Relaxed structures from a DFT study of W on Mo's site beside an adatom of H in free-standing monolayer 2H-MoTe2

They can include metastable forms and reference structures, such as a clean host or a free molecule. Learned potentials proposed many of the starting structures, and made any amorphous part.

A slab (HMo35Te72W, charge -2, net moment 1 μB), relaxed in r2SCAN+rVV10:
109
Lattice="21.2375 0 0 -10.6187 18.3922 0 0 0 20" pbc="T T F"
Te 7.077 2.048 7.631
Te 10.621 2.048 7.635
Te 14.165 2.048 7.643
Te 17.704 2.049 7.639
Te 3.54 2.061 7.61
Te 1.767 5.112 7.644
Te 5.308 5.121 7.634
Te 8.849 5.119 7.635
Te 12.392 5.118 7.64
Te 15.934 5.117 7.645
Te 0.001 8.18 7.649
Te 3.539 8.182 7.645
Te 7.079 8.185 7.642
Te 10.62 8.188 7.643
Te 14.162 8.186 7.646
Te -1.768 11.246 7.65
Te 1.771 11.246 7.648
Te 5.313 11.25 7.648
Te 8.848 11.252 7.64
Te 12.392 11.256 7.644
Te -3.543 14.309 7.646
Te 0.003 14.309 7.644
Te 3.548 14.311 7.649
Te -8.854 17.368 7.647
Te -5.3 17.368 7.611
Te -1.764 17.372 7.632
Te 1.774 17.374 7.641
Te 5.316 17.373 7.638
Te 0.004 2.041 7.661
Te -1.764 5.11 7.651
Te -3.536 8.183 7.651
Te -5.31 11.254 7.651
Te -7.088 14.32 7.661
Te 7.09 14.316 7.653
Te 10.626 14.325 7.662
Te 8.865 17.375 7.667
Mo 3.557 0.017 9.368
Mo 10.619 0.005 9.427
Mo 14.165 0 9.431
Mo 17.69 0.011 9.427
Mo 1.786 3.07 9.433
Mo 5.302 3.074 9.416
Mo 8.85 3.073 9.422
Mo 12.389 3.072 9.428
Mo 15.936 3.071 9.433
Mo 19.462 3.069 9.442
Mo -3.535 6.136 9.438
Mo 0.004 6.139 9.44
Mo 3.54 6.135 9.431
Mo 7.079 6.137 9.428
Mo 10.619 6.138 9.428
Mo 14.16 6.139 9.433
Mo -5.307 9.207 9.439
Mo -1.765 9.204 9.441
Mo 1.77 9.203 9.439
Mo 5.311 9.203 9.435
Mo 8.848 9.208 9.432
Mo 12.391 9.208 9.433
Mo -7.079 12.269 9.444
Mo -3.535 12.267 9.44
Mo 0.003 12.267 9.439
Mo 3.54 12.266 9.439
Mo 7.082 12.269 9.44
Mo 10.614 12.265 9.426
Mo -5.304 15.345 9.433
Mo -1.767 15.335 9.431
Mo 1.772 15.334 9.434
Mo 5.315 15.337 9.44
Mo -3.54 18.389 9.415
Mo 8.855 15.33 9.462
Mo -8.865 15.356 9.474
W -10.597 18.379 9.471
Te 3.544 2.02 11.21
Te 7.073 2.045 11.202
Te 14.16 2.048 11.217
Te 17.697 2.043 11.232
Te 0.01 2.058 11.231
Te 10.616 2.051 11.216
Te -1.767 5.113 11.231
Te 1.778 5.108 11.226
Te 5.309 5.105 11.217
Te 8.849 5.112 11.217
Te 12.387 5.115 11.22
Te 15.929 5.114 11.225
Te -3.538 8.181 11.228
Te 0.004 8.18 11.233
Te 3.543 8.177 11.225
Te 7.081 8.179 11.221
Te 10.619 8.183 11.219
Te 14.158 8.184 11.225
Te -5.308 11.249 11.233
Te -1.766 11.248 11.233
Te 1.771 11.246 11.231
Te 5.312 11.244 11.228
Te 8.854 11.25 11.23
Te 12.382 11.253 11.228
Te -7.069 14.318 11.231
Te -3.539 14.321 11.224
Te 0 14.315 11.225
Te 3.542 14.314 11.226
Te 7.076 14.308 11.238
Te -5.332 17.394 11.208
Te -1.776 17.381 11.217
Te 1.77 17.379 11.221
Te 5.316 17.38 11.23
Te 10.617 14.323 11.263
Te -8.909 17.342 11.346
Te 8.858 17.371 11.255
H 10.898 16.491 12.39

A slab (HMo35Te72W, net moment 1 μB), relaxed in r2SCAN+rVV10:
109
Lattice="21.2375 0 0 -10.6187 18.3922 0 0 0 20" pbc="T T F"
Te -1.769 5.223 8.12
Te 8.844 17.239 8.125
Te 3.515 2.043 8.196
Te 7.073 2.042 8.203
Te 10.629 2.042 8.204
Te 14.189 2.042 8.198
Te 17.749 2.044 8.246
Te 1.748 5.116 8.209
Te 5.295 5.097 8.211
Te 8.851 5.095 8.201
Te 12.406 5.097 8.21
Te 15.954 5.118 8.211
Te -3.544 8.212 8.209
Te 0.006 8.21 8.211
Te 3.535 8.17 8.198
Te 7.077 8.152 8.204
Te 10.624 8.152 8.205
Te 14.165 8.171 8.198
Te 5.304 11.217 8.204
Te 8.85 11.205 8.197
Te 12.396 11.218 8.204
Te -5.31 11.256 8.203
Te -1.769 11.267 8.197
Te 1.772 11.255 8.202
Te -7.085 14.305 8.2
Te -3.543 14.321 8.204
Te 0.004 14.32 8.204
Te 3.546 14.303 8.199
Te 7.071 14.256 8.208
Te 10.629 14.257 8.206
Te -8.876 17.36 8.196
Te -5.33 17.379 8.213
Te -1.769 17.38 8.202
Te 1.792 17.377 8.212
Te 5.338 17.358 8.198
Te -0.049 2.045 8.252
Mo 3.5 0.008 9.998
Mo 7.075 0.004 9.998
Mo 10.626 0.003 9.998
Mo 14.2 0.003 9.998
H 19.489 0.703 9.998
Mo 5.293 3.046 9.998
Mo 12.41 3.047 9.998
Mo 1.775 3.075 9.999
Mo 8.851 3.058 9.998
Mo 15.933 3.074 10
Mo -1.775 3.327 10
Mo 3.522 6.136 9.999
Mo 7.08 6.112 9.998
Mo 10.622 6.111 9.998
Mo 14.176 6.136 9.999
Mo -3.508 6.164 10
Mo -0.028 6.161 10
Mo -5.322 9.217 9.999
Mo -1.77 9.237 9.999
Mo 1.786 9.217 9.998
Mo 5.304 9.175 9.998
Mo 8.85 9.173 9.998
Mo 12.396 9.177 9.998
Mo 7.082 12.219 9.998
Mo 10.618 12.219 9.998
Mo -7.083 12.267 9.998
Mo -3.538 12.279 9.998
Mo 0 12.278 9.998
Mo 3.545 12.265 9.998
Mo -5.323 15.328 9.998
Mo -1.769 15.341 9.998
Mo 1.784 15.327 9.998
Mo 5.314 15.313 9.998
Mo 8.851 15.273 9.998
Mo 12.383 15.313 9.998
Mo 7.159 18.286 9.999
W 10.537 18.279 9.999
Te -0.049 2.044 11.747
Te 3.515 2.043 11.802
Te 7.073 2.042 11.793
Te 10.629 2.041 11.792
Te 14.188 2.041 11.8
Te 17.748 2.044 11.754
Te 1.749 5.117 11.789
Te 5.296 5.097 11.785
Te 8.851 5.095 11.795
Te 12.405 5.097 11.787
Te 15.953 5.118 11.788
Te -3.544 8.213 11.789
Te 0.006 8.211 11.787
Te 3.535 8.17 11.799
Te 7.077 8.153 11.792
Te 10.623 8.153 11.791
Te 14.165 8.171 11.799
Te 5.304 11.217 11.792
Te 8.85 11.205 11.799
Te 12.396 11.218 11.792
Te -5.31 11.257 11.793
Te -1.769 11.268 11.799
Te 1.772 11.256 11.793
Te -7.085 14.305 11.797
Te -3.542 14.322 11.792
Te 0.004 14.321 11.791
Te 3.545 14.303 11.797
Te 7.071 14.256 11.789
Te 10.629 14.256 11.79
Te -8.875 17.359 11.802
Te -5.329 17.379 11.783
Te -1.769 17.38 11.793
Te 1.791 17.376 11.784
Te 5.337 17.358 11.799
Te -1.769 5.224 11.88
Te 8.845 17.238 11.873

A slab (HMo35Te72W, net moment 1 μB), relaxed in HSE06:
109
Lattice="21.0747 0 0 -10.5374 18.2512 0 0 0 20" pbc="T T F"
Te -1.758 5.191 8.122
Te 8.769 17.103 8.134
Te 3.487 2.025 8.202
Te 7.017 2.024 8.212
Te 10.544 2.023 8.213
Te 14.075 2.023 8.203
Te 1.732 5.076 8.218
Te 5.252 5.056 8.222
Te 8.78 5.054 8.209
Te 12.308 5.055 8.221
Te 15.829 5.076 8.22
Te -3.52 8.15 8.218
Te 0.004 8.149 8.219
Te 3.505 8.106 8.205
Te 7.02 8.087 8.213
Te 10.539 8.087 8.214
Te 14.054 8.106 8.205
Te 5.26 11.128 8.213
Te 8.779 11.117 8.206
Te 12.298 11.128 8.213
Te -5.273 11.168 8.212
Te -1.759 11.179 8.205
Te 1.755 11.167 8.211
Te 7.011 14.143 8.216
Te 10.546 14.145 8.217
Te -7.032 14.191 8.207
Te -3.518 14.209 8.213
Te 0 14.208 8.213
Te 3.513 14.19 8.206
Te -8.805 17.219 8.197
Te -5.292 17.244 8.224
Te -1.758 17.244 8.21
Te 1.775 17.241 8.223
Te 5.291 17.219 8.202
Te -0.052 2.028 8.265
Te 17.611 2.024 8.26
Mo 3.467 0.008 10
Mo 7.02 0.003 10
Mo 10.54 0.001 9.999
Mo 14.092 0.002 9.999
H 19.323 0.7 9.999
Mo 5.25 3.018 10
Mo 8.78 3.033 10
Mo 12.312 3.018 10
Mo 15.801 3.047 10
Mo 1.767 3.051 10
Mo -1.763 3.316 10
Mo -3.484 6.118 10
Mo -0.03 6.115 10
Mo 3.492 6.09 10
Mo 7.024 6.062 10
Mo 10.537 6.061 10
Mo 14.066 6.089 10
Mo 1.772 9.145 10
Mo 5.26 9.102 9.999
Mo 8.779 9.1 9.999
Mo 12.299 9.103 10
Mo 15.788 9.144 10
Mo -1.759 9.167 10
Mo 7.024 12.122 9.999
Mo 10.534 12.122 9.999
Mo -3.512 12.183 10
Mo -0.004 12.181 9.999
Mo 3.514 12.17 9.999
Mo 14.042 12.171 10
Mo -5.285 15.206 10
Mo -1.759 15.222 9.999
Mo 1.767 15.205 9.999
Mo 5.266 15.192 9.999
Mo 8.777 15.15 9.999
Mo 12.29 15.193 10
Mo 7.093 18.134 9.999
W 10.46 18.127 10
Te -0.052 2.028 11.735
Te 17.611 2.024 11.739
Te 3.487 2.024 11.798
Te 7.017 2.024 11.788
Te 10.544 2.023 11.787
Te 14.075 2.022 11.796
Te 1.732 5.076 11.782
Te 5.252 5.056 11.778
Te 8.78 5.054 11.791
Te 12.308 5.055 11.779
Te 15.829 5.076 11.78
Te 0.004 8.149 11.78
Te 3.506 8.106 11.795
Te 7.02 8.088 11.786
Te 10.539 8.087 11.785
Te 14.053 8.106 11.794
Te -3.52 8.15 11.782
Te 5.26 11.128 11.786
Te 8.779 11.117 11.793
Te 12.298 11.129 11.787
Te -5.273 11.169 11.787
Te -1.758 11.18 11.794
Te 1.756 11.168 11.787
Te 7.011 14.143 11.782
Te 10.546 14.145 11.782
Te -7.032 14.191 11.792
Te -3.518 14.209 11.786
Te 0 14.208 11.785
Te 3.513 14.19 11.793
Te -8.805 17.219 11.802
Te -5.292 17.244 11.775
Te -1.758 17.244 11.789
Te 1.775 17.241 11.776
Te 5.291 17.219 11.796
Te -1.758 5.191 11.878
Te 8.769 17.102 11.865

A slab (HMo35Te72W, charge +1), relaxed in HSE06:
109
Lattice="21.0747 0 0 -10.5374 18.2512 0 0 0 20" pbc="T T F"
Te -0.004 2.036 8.206
Te 3.511 2.035 8.184
Te 7.024 2.035 8.17
Te 10.538 2.035 8.181
Te 14.051 2.03 8.208
Te -1.756 5.07 8.196
Te 1.758 5.07 8.181
Te 5.269 5.074 8.17
Te 8.779 5.074 8.171
Te 12.291 5.07 8.181
Te 15.802 5.071 8.194
Te -3.514 8.109 8.18
Te 0.001 8.113 8.174
Te 3.514 8.113 8.173
Te 7.024 8.114 8.169
Te 10.534 8.114 8.171
Te 14.047 8.114 8.174
Te -5.271 11.156 8.173
Te -1.756 11.156 8.174
Te 1.757 11.155 8.172
Te 5.271 11.156 8.181
Te 8.777 11.156 8.183
Te 12.291 11.155 8.172
Te -7.031 14.2 8.182
Te -3.514 14.2 8.171
Te 0.003 14.201 8.18
Te 3.516 14.198 8.195
Te 7.024 14.2 8.205
Te 10.532 14.196 8.194
Te -8.777 17.239 8.19
Te -5.27 17.244 8.173
Te -1.758 17.243 8.174
Te 1.756 17.244 8.191
Te 17.558 2.023 8.261
Te 5.274 17.245 8.26
Te 8.765 17.243 8.264
W 0.028 0.009 10.008
Mo 3.522 0.006 9.971
Mo 7.023 0.008 9.96
Mo 10.529 0.006 9.969
Mo 14.024 0.007 10.008
Mo 5.273 3.049 9.963
Mo 8.777 3.047 9.962
Mo 12.288 3.048 9.98
Mo -1.745 3.063 10.01
Mo 1.761 3.05 9.982
Mo 15.788 3.064 10.009
Mo -3.515 6.089 9.979
Mo 0.006 6.092 9.971
Mo 3.515 6.086 9.963
Mo 7.023 6.089 9.959
Mo 10.533 6.088 9.962
Mo 14.042 6.093 9.971
Mo -5.271 9.129 9.963
Mo -1.755 9.127 9.963
Mo 1.757 9.128 9.961
Mo 5.271 9.125 9.963
Mo 8.777 9.123 9.962
Mo 12.29 9.129 9.961
Mo -3.514 12.172 9.96
Mo 0.002 12.168 9.962
Mo 3.508 12.16 9.97
Mo 7.022 12.168 9.98
Mo 10.541 12.161 9.971
Mo 14.047 12.166 9.963
Mo -8.783 15.209 9.979
Mo -5.267 15.216 9.962
Mo -1.76 15.214 9.962
Mo 1.753 15.214 9.977
Mo 5.264 15.19 10.009
Mo 8.785 15.182 10.009
Mo 17.552 0.007 10.099
Te 8.776 5.076 11.749
Te 3.514 8.114 11.75
Te -1.759 11.158 11.748
H 17.52 0.04 11.831
Te 3.529 2.036 11.758
Te 7.025 2.034 11.752
Te 10.521 2.036 11.758
Te 14.02 2.047 11.791
Te 0.027 2.052 11.796
Te 17.559 2.184 11.813
Te -1.742 5.115 11.777
Te 1.768 5.084 11.761
Te 5.273 5.076 11.751
Te 12.28 5.084 11.759
Te 15.787 5.115 11.778
Te -3.514 8.128 11.756
Te 0.004 8.125 11.754
Te 7.024 8.11 11.752
Te 10.534 8.114 11.751
Te 14.043 8.125 11.753
Te 1.749 11.147 11.755
Te 5.263 11.141 11.758
Te 8.784 11.141 11.757
Te 12.299 11.147 11.756
Te -5.268 11.158 11.75
Te -7.015 14.191 11.754
Te -3.514 14.197 11.75
Te -0.013 14.192 11.754
Te 3.483 14.163 11.774
Te 7.024 14.164 11.795
Te 10.563 14.162 11.778
Te -8.733 17.23 11.782
Te -5.258 17.241 11.754
Te -1.769 17.24 11.752
Te 1.711 17.234 11.777
Te 5.137 17.165 11.81
Te 8.892 17.169 11.805

A slab (HMo35Te72W, net moment 1 μB), relaxed in HSE06:
109
Lattice="21.0747 0 0 -10.5374 18.2512 0 0 0 20" pbc="T T F"
Te -0.015 2.039 7.649
Te 3.51 2.027 7.607
Te 7.021 2.024 7.592
Te 10.526 2.018 7.582
Te 14.025 2.006 7.563
Te 17.562 2.028 7.649
Te -1.75 5.049 7.641
Te 1.756 5.071 7.613
Te 5.264 5.069 7.602
Te 8.777 5.068 7.585
Te 12.296 5.069 7.582
Te 15.813 5.102 7.563
Te -3.501 8.109 7.609
Te 0.003 8.101 7.624
Te 3.512 8.111 7.609
Te 7.023 8.113 7.595
Te 10.537 8.116 7.586
Te 14.053 8.127 7.582
Te -5.263 11.156 7.6
Te -1.75 11.15 7.61
Te 1.76 11.152 7.613
Te 5.269 11.154 7.609
Te 8.779 11.158 7.602
Te 12.295 11.159 7.592
Te -7.027 14.199 7.604
Te -3.51 14.194 7.603
Te 0.006 14.192 7.61
Te 3.523 14.198 7.623
Te 7.024 14.195 7.613
Te 10.537 14.198 7.608
Te -8.782 17.238 7.609
Te -5.272 17.237 7.604
Te -1.755 17.231 7.6
Te 1.764 17.229 7.609
Te 5.29 17.243 7.64
Te 8.764 17.245 7.648
Mo 15.751 3.073 9.316
Mo 3.514 0 9.397
Mo 7.027 0.001 9.385
Mo 10.537 0 9.384
Mo 5.275 3.038 9.387
Mo 8.78 3.04 9.374
Mo 12.283 3.031 9.363
Mo 1.777 3.055 9.405
Mo -3.5 6.083 9.403
Mo 0.007 6.072 9.416
Mo 3.513 6.085 9.397
Mo 7.028 6.084 9.38
Mo 10.537 6.084 9.366
Mo 14.053 6.099 9.363
Mo -5.269 9.125 9.384
Mo -1.755 9.126 9.402
Mo 1.762 9.125 9.402
Mo 5.273 9.123 9.392
Mo 8.783 9.123 9.38
Mo 12.296 9.128 9.375
Mo -7.025 12.166 9.385
Mo -3.509 12.168 9.391
Mo 0.003 12.166 9.399
Mo 3.516 12.164 9.402
Mo 7.025 12.167 9.397
Mo 10.543 12.164 9.387
Mo -8.78 15.209 9.397
Mo -5.266 15.208 9.39
Mo -1.755 15.207 9.391
Mo 1.757 15.208 9.401
Mo 5.282 15.209 9.416
Mo 8.78 15.186 9.405
W -10.524 18.243 9.423
Mo 3.52 18.241 9.402
Mo 17.558 0.013 9.459
Mo 19.305 3.04 9.459
Te 12.297 5.068 11.143
Te 0.036 2.035 11.203
Te 3.532 2.027 11.185
Te 7.034 2.028 11.171
Te 10.538 2.032 11.164
Te 14.047 2.043 11.157
Te -1.761 5.091 11.213
Te 1.773 5.073 11.201
Te 5.28 5.068 11.173
Te 8.789 5.069 11.161
Te 15.792 5.065 11.156
Te -3.519 8.116 11.183
Te 0.004 8.115 11.19
Te 3.521 8.111 11.185
Te 7.034 8.107 11.172
Te 10.542 8.105 11.16
Te 14.046 8.109 11.164
Te 5.274 11.146 11.184
Te 8.788 11.144 11.173
Te 12.298 11.146 11.171
Te -5.27 11.151 11.172
Te -1.757 11.156 11.185
Te 1.758 11.153 11.189
Te -7.02 14.189 11.176
Te -3.511 14.195 11.179
Te -0.002 14.196 11.185
Te 3.512 14.19 11.19
Te 7.03 14.179 11.2
Te 10.548 14.18 11.185
Te -8.759 17.225 11.202
Te -5.261 17.236 11.176
Te -1.755 17.239 11.173
Te 1.749 17.241 11.183
Te 5.248 17.231 11.212
Te 8.793 17.203 11.204
Te 17.633 1.987 11.348
H 18.813 1.309 12.437

A slab (HMo35Te72W, net moment 1 μB), relaxed in HSE06:
109
Lattice="21.0747 0 0 -10.5374 18.2512 0 0 0 20" pbc="T T F"
Te 3.564 2.014 8.139
Te 7.048 2.02 8.157
Te 10.538 2.021 8.162
Te 14.028 2.022 8.188
Te 17.507 2.007 8.224
Te 1.772 5.08 8.193
Te 5.286 5.061 8.173
Te 8.794 5.071 8.162
Te 12.301 5.07 8.179
Te 15.812 5.054 8.22
Te -3.509 8.095 8.195
Te 0.006 8.128 8.164
Te 3.522 8.113 8.172
Te 7.035 8.113 8.161
Te 10.546 8.115 8.169
Te 14.057 8.103 8.187
Te -5.27 11.149 8.174
Te -1.756 11.145 8.176
Te 1.762 11.155 8.159
Te 5.28 11.157 8.162
Te 8.79 11.159 8.166
Te 12.296 11.156 8.17
Te -7.027 14.199 8.17
Te -3.512 14.19 8.163
Te 0.001 14.19 8.162
Te 3.513 14.189 8.161
Te 7.035 14.201 8.174
Te 10.538 14.211 8.19
Te -5.267 17.235 8.181
Te -1.752 17.228 8.16
Te 1.755 17.23 8.169
Te 5.263 17.227 8.196
Te -8.781 17.257 8.188
Te 8.776 17.258 8.207
Te -0.019 2.101 8.32
Te -1.745 5.044 8.288
Mo 8.792 3.038 9.95
Mo 7.044 6.086 9.949
Mo 5.283 9.133 9.949
Mo 3.517 12.166 9.948
Mo -1.755 15.203 9.95
Mo 3.526 0.018 9.97
Mo 5.306 3.018 9.956
Mo 12.271 3.038 9.964
Mo 15.751 3.015 10.011
Mo 1.93 3.051 9.989
Mo 3.543 6.09 9.962
Mo 10.542 6.086 9.956
Mo 14.046 6.078 9.982
Mo 17.545 6.101 10.013
Mo 0.056 6.159 9.992
Mo -5.265 9.13 9.971
Mo -1.746 9.123 9.971
Mo 1.758 9.141 9.955
Mo 8.786 9.129 9.952
Mo 12.297 9.13 9.961
Mo -7.026 12.171 9.959
Mo -3.512 12.169 9.957
Mo 0.008 12.167 9.951
Mo 7.034 12.171 9.954
Mo 10.542 12.167 9.959
Mo -8.765 15.218 9.969
Mo -5.263 15.197 9.957
Mo 1.756 15.201 9.952
Mo 5.262 15.184 9.962
Mo 8.771 15.217 9.979
Mo -3.493 18.249 9.952
Mo -0.002 18.242 9.952
Mo 3.491 18.24 9.972
Mo 6.996 18.234 10.01
W 10.546 18.226 10.007
Mo 19.153 3.002 10.112
Te 7.055 2.019 11.746
Te 10.52 2.016 11.746
Te 0.104 2.051 11.742
Te 5.299 5.064 11.736
Te 8.788 5.069 11.739
Te 3.531 8.123 11.736
Te 7.033 8.113 11.737
Te 10.537 8.116 11.742
Te -5.269 11.164 11.748
Te -1.751 11.164 11.743
Te 1.766 11.163 11.741
Te 5.276 11.154 11.736
Te 8.786 11.153 11.743
Te 12.296 11.157 11.748
Te -3.506 14.193 11.745
Te -0.001 14.19 11.739
Te 3.502 14.177 11.745
Te 10.545 14.195 11.746
Te -5.25 17.23 11.737
Te -1.753 17.226 11.742
Te 1.735 17.217 11.749
Te 3.603 2.011 11.803
Te 13.97 2.007 11.776
H 19.034 3.005 11.831
Te 1.806 5.099 11.771
Te 12.277 5.069 11.755
Te 15.782 5.07 11.787
Te -1.717 5.2 11.782
Te -3.516 8.144 11.775
Te 14.046 8.12 11.755
Te 0.026 8.168 11.781
Te -7.016 14.193 11.751
Te 7.023 14.182 11.755
Te -8.747 17.23 11.777
Te 5.223 17.181 11.765
Te 8.778 17.223 11.793
Te 17.336 1.901 11.861

A slab (HMo35Te72W, charge -1), relaxed in HSE06:
109
Lattice="21.0747 0 0 -10.5374 18.2512 0 0 0 20" pbc="T T F"
Te -0.004 8.13 8.146
Te 7.024 8.088 8.144
Te 10.545 8.09 8.149
Te 14.051 8.132 8.145
Te 1.737 11.145 8.139
Te 12.31 11.146 8.137
Te -5.265 11.174 8.147
Te -1.762 11.174 8.148
Te 7.024 14.122 8.149
Te 3.487 14.164 8.13
Te 10.558 14.164 8.128
Te -0.041 2.025 8.222
Te 3.485 2.017 8.197
Te 7.024 2.019 8.17
Te 10.564 2.014 8.195
Te 14.09 2.018 8.226
Te 17.557 2.135 8.23
Te 5.263 5.049 8.164
Te 8.785 5.048 8.165
Te -1.751 5.117 8.183
Te 1.744 5.055 8.172
Te 12.304 5.053 8.172
Te 15.796 5.12 8.177
Te -3.513 8.142 8.153
Te 3.502 8.09 8.152
Te 5.246 11.127 8.164
Te 8.802 11.127 8.164
Te -7.042 14.213 8.186
Te -3.514 14.214 8.159
Te 0.013 14.213 8.185
Te -8.832 17.243 8.196
Te -5.283 17.246 8.176
Te -1.744 17.246 8.177
Te 1.81 17.246 8.199
Te 5.375 17.211 8.376
Te 8.66 17.211 8.378
Mo 3.504 6.068 9.947
Mo 7.023 6.071 9.942
Mo 10.544 6.07 9.945
Mo 1.747 9.129 9.934
Mo 5.263 9.088 9.932
Mo 8.786 9.087 9.932
Mo 12.299 9.13 9.932
Mo -5.269 9.153 9.937
Mo -1.758 9.151 9.938
Mo 7.025 12.117 9.938
Mo -3.514 12.184 9.941
Mo -0.004 12.157 9.941
Mo 3.46 12.154 9.939
Mo 10.589 12.155 9.939
Mo 14.051 12.156 9.94
W 0.007 0.005 10.028
Mo 7.023 0 9.96
Mo 14.042 0 10.029
Mo 1.732 3.049 9.983
Mo 5.269 3.03 9.959
Mo 8.782 3.027 9.959
Mo 12.316 3.044 9.982
Mo -1.754 3.143 10.011
Mo 15.799 3.151 10.009
Mo -3.516 6.144 9.96
Mo 0.013 6.13 9.952
Mo 14.036 6.131 9.95
Mo 5.242 14.978 9.976
Mo 8.806 14.975 9.977
Mo -5.263 15.218 9.955
Mo -1.765 15.217 9.955
Mo 1.791 15.204 9.969
Mo 12.253 15.201 9.97
Mo -7.04 18.231 9.975
Mo 0.016 18.231 9.975
Mo 17.547 0.287 10.179
Te 3.506 2.023 11.747
Te 7.025 2.023 11.748
Te 10.544 2.021 11.749
Te 1.755 5.087 11.748
Te 5.268 5.065 11.733
Te 8.781 5.064 11.731
Te 12.294 5.086 11.744
Te 3.505 8.103 11.721
Te 7.024 8.097 11.724
Te 10.543 8.103 11.72
Te -3.514 8.168 11.736
Te 0.002 8.152 11.734
Te 14.044 8.153 11.731
Te 1.738 11.137 11.734
Te 5.248 11.116 11.707
Te 8.802 11.116 11.706
Te 12.31 11.136 11.734
Te -5.266 11.171 11.73
Te -1.762 11.171 11.73
Te -7.03 14.19 11.724
Te -3.514 14.199 11.742
Te 0.001 14.191 11.725
Te 5.27 17.075 11.723
Te 8.764 17.083 11.721
Te -1.758 17.234 11.749
Te 14.064 2.049 11.789
Te -0.015 2.054 11.795
Te -1.73 5.192 11.763
Te 15.775 5.195 11.766
Te 3.474 14.12 11.792
Te 7.023 14.074 11.777
Te 10.572 14.119 11.795
Te -8.781 17.215 11.788
Te -5.269 17.234 11.751
Te 1.759 17.217 11.786
H 17.53 0.387 11.863
Te 17.557 2.395 11.872

A slab (HMo35Te72W, charge +1), relaxed in rev-vdW-DF2:
109
Lattice="21.2289 0 0 -10.6145 18.3848 0 0 0 20" pbc="T T F"
Te 8.846 5.109 8.149
Te 7.078 8.17 8.147
Te 10.614 8.17 8.147
Te -5.309 11.232 8.149
Te 1.773 11.232 8.15
Te 5.311 11.232 8.147
Te 8.846 11.232 8.145
Te 12.381 11.231 8.145
Te -7.079 14.296 8.148
Te -3.539 14.298 8.148
Te 0.002 14.298 8.149
Te 3.542 14.297 8.15
Te -1.768 17.365 8.149
Te 3.538 2.047 8.174
Te 7.077 2.046 8.151
Te 10.615 2.046 8.151
Te 14.155 2.047 8.173
Te 17.698 2.049 8.245
Te -0.01 2.05 8.249
Te -1.769 5.096 8.245
Te 1.768 5.104 8.186
Te 5.306 5.11 8.16
Te 12.386 5.11 8.16
Te 15.924 5.105 8.187
Te -3.54 8.165 8.172
Te 0.004 8.165 8.173
Te 3.542 8.166 8.16
Te 14.151 8.166 8.158
Te -1.768 11.228 8.157
Te 7.082 14.297 8.157
Te 10.611 14.296 8.157
Te -8.844 17.36 8.17
Te -5.311 17.367 8.158
Te 1.775 17.366 8.158
Te 5.311 17.363 8.172
Te 8.842 17.363 8.184
Mo 3.542 0 9.98
Mo 7.079 0.003 9.962
Mo 10.614 0.002 9.962
Mo 14.153 -0.001 9.98
Mo 1.799 3.075 10.013
Mo 5.318 3.067 9.972
Mo 8.846 3.067 9.961
Mo 12.375 3.067 9.971
Mo 15.895 3.073 10.012
Mo 0.021 6.144 10.011
Mo 3.542 6.129 9.983
Mo 7.08 6.132 9.963
Mo 10.612 6.131 9.962
Mo 14.149 6.13 9.982
Mo 17.671 6.145 10.012
Mo -1.769 9.192 9.979
Mo 1.778 9.197 9.971
Mo 5.313 9.192 9.962
Mo 8.845 9.191 9.958
Mo 12.379 9.192 9.961
Mo 15.914 9.197 9.97
Mo 10.613 12.249 9.96
Mo -3.541 12.255 9.961
Mo 0.004 12.255 9.961
Mo 3.542 12.254 9.959
Mo 7.079 12.251 9.961
Mo 14.149 12.254 9.958
Mo -5.309 15.317 9.961
Mo -1.768 15.32 9.958
Mo 1.772 15.317 9.961
Mo 5.308 15.31 9.97
Mo 8.846 15.311 9.98
Mo 12.385 15.307 9.969
Mo 7.068 18.359 10.011
W 10.623 18.351 10.01
Mo 19.454 3.068 10.108
Te 0.128 1.971 11.834
Te 3.586 2.036 11.802
Te 7.089 2.042 11.777
Te 10.603 2.042 11.777
Te 14.106 2.036 11.802
Te 17.555 1.963 11.837
Te 1.799 5.123 11.821
Te 5.325 5.112 11.783
Te 8.846 5.109 11.774
Te 12.367 5.112 11.782
Te 15.893 5.123 11.819
Te -1.768 5.26 11.837
Te -3.556 8.213 11.801
Te 0.018 8.213 11.8
Te 3.552 8.182 11.782
Te 7.082 8.173 11.774
Te 10.61 8.173 11.773
Te 14.14 8.182 11.782
Te -5.313 11.245 11.774
Te -1.769 11.248 11.776
Te 1.776 11.245 11.776
Te 5.311 11.233 11.772
Te 8.846 11.228 11.772
Te 12.382 11.232 11.772
Te -7.07 14.287 11.775
Te -3.536 14.299 11.77
Te -0.001 14.299 11.771
Te 3.534 14.288 11.775
Te 7.075 14.28 11.781
Te 10.619 14.279 11.78
Te -8.812 17.322 11.802
Te 5.279 17.325 11.801
Te 8.843 17.327 11.818
Te -5.294 17.356 11.777
Te -1.768 17.361 11.771
Te 1.758 17.356 11.777
H 19.433 3.074 11.855
